Formula & Symmetry & Case & Method & Density of states within about 0.2 eV of the Fermi level [states/eV per atom] \\
\hline
rhombohedral SnSi$_{8}$C & R3m & -1.6% uniaxial strain along [11-20] & GFN1-xTB (tight binding) & 0.149 \\